compound, symmetry, system, functional, remark, highest optical phonon frequency at Γ [cm^-1]
In2PAs, P-4m2, at 2 GPa, optB88-vdW, without LO-TO splitting, 294